Calculated properties

We ran LAK on r2SCAN geometries on an O atom (neighbours Zn at 1.90 Å (which has 4 O), In at 2.08 Å (4 O), In at 2.15 Å (5 O); 3.02 Å from the defect) at an O vacancy (charge +1; the missing O was bonded to 1 In and 2 Zn; nearest metals In at 1.9 Å, Zn at 2.4 Å, Zn at 2.7 Å, Ga at 3.2 Å and Ga at 3.4 Å) in amorphous InGaZnO4 of low density (4.75 g/cm³) (remark: a learned potential made the glass; this form is never the stable one in HSE06) and found that its net s spin on the atom (in its PAW sphere) is 0.010 electrons and its net p spin on the atom (in its PAW sphere) is 0.073 electrons.